DFT results

## PBr5 (Pbcm, orthorhombic), (001) face, 8.4 Å thick film
MACE-MPA-0 (machine-learned potential) results
surface energy: 0.0 J/m2

## ordered AlP0.5As0.5 (Pmn2_1, orthorhombic), (100) face, 5.9 Å thick film
HSE06 results
surface energy: 0.9 J/m2

## ordered InAs0.2Sb0.8 (Imm2, orthorhombic), (100) face, 9.1 Å thick film
r2SCAN+rVV10 results
remark: doubtful: it includes the strain energy of another functional's geometry
surface energy: 0.6 J/m2

## Hf2Sn (I4/mcm, tetragonal), (101) face, 12.9 Å thick film
LDA results
remark: doubtful: it includes the strain energy of another functional's geometry
surface energy: 1.8 J/m2

## MgPb2SSe2 (Imm2, orthorhombic), (100) face, 4.1 Å thick film
r2SCAN+SOC results
remark: doubtful: it includes the strain energy of another functional's geometry
surface energy: 0.3 J/m2

## RhPt4Al5 (P4/m, tetragonal), (101) face, 8.5 Å thick film
LDA results
remark: doubtful: it includes the strain energy of another functional's geometry
surface energy: 2.0 J/m2

## YTaGe (P4/nmm, tetragonal), (100) face, 4.0 Å thick film
PBEsol results
surface energy: 1.9 J/m2

## Fr2KAlCl6 (Fm-3m, cubic), (110) face, 15.0 Å thick film
PET-MAD-S 1.6 (machine-learned potential) results
surface energy: 0.2 J/m2

## BeHgZn2S4 (R3m), (11-20) surface, 3.8 Å film
r2SCAN results
surface energy: 0.3 J/m2

## Ag2CuAl2 (R-3m, rhombohedral), (10-11) face, 9.9 Å thick film
LDA results
remark: doubtful: it includes the strain energy of another functional's geometry
surface energy: 1.3 J/m2

## Cd2Hg3STe4 (Cm, monoclinic), (010) face, 9.0 Å thick film
PBEsol results
surface energy: 0.2 J/m2

## TiMo3 (Fm-3m), (110) surface, 4.4 Å film
r2SCAN+SOC results
surface energy: 2.7 J/m2

## Cu2NiO3 (Pmmn, orthorhombic), (100) face, 3.9 Å thick film
PBEsol results
remark: not the ground state; doubtful
surface energy: 0.8 J/m2

## SrCF (C2/m), (010) surface, 10.2 Å film
PBEsol+D3(BJ) results
remark: doubtful: it includes the strain energy of another functional's geometry
surface energy: 0.8 J/m2

## Cu2P (Fm-3m, cubic), (111) face, 15.6 Å thick film
BLYP results
remark: doubtful: it includes the strain energy of another functional's geometry
surface energy: 0.3 J/m2

## MgHfN2 (R-3m), (10-10) surface, 3.7 Å film
r2SCAN results
remark: doubtful: it includes the strain energy of another functional's geometry
surface energy: 2.2 J/m2

## Cr4Ru (I4/m, tetragonal), (100) face, 9.6 Å thick film
PBEsol results
surface energy: 3.3 J/m2

## FePd3Cu (Cmcm, orthorhombic), (110) face, 7.6 Å thick film
r2SCAN results
surface energy: 1.9 J/m2

## Bi2Ti2O7 (C2/m, monoclinic), (110) face, 5.6 Å thick film
SevenNet-0 (machine-learned potential) results
surface energy: 0.6 J/m2

## BeZn2Te3 (Imm2, orthorhombic), (100) face, 6.3 Å thick film
r2SCAN+rVV10 results
remark: doubtful: it includes the strain energy of another functional's geometry
surface energy: 0.5 J/m2

## BaPdAlSi2 (I-4m2), (100) surface, 4.3 Å film
LDA results
remark: doubtful: it includes the strain energy of another functional's geometry
surface energy: 1.1 J/m2

## Ti3Ir2Zn3 (P-62m, hexagonal), (10-10) face, 6.0 Å thick film
HSE06 results
remark: doubtful: it includes the strain energy of another functional's geometry
surface energy: 2.4 J/m2

## Ca2V2O7 (C2/m, monoclinic), (110) face, 5.6 Å thick film
r2SCAN+D3(BJ)-ATM results
surface energy: 0.8 J/m2

## Sc2C (R-3m), (11-20) surface, 13.2 Å film
PET-OMat-S (machine-learned potential) results
surface energy: 1.4 J/m2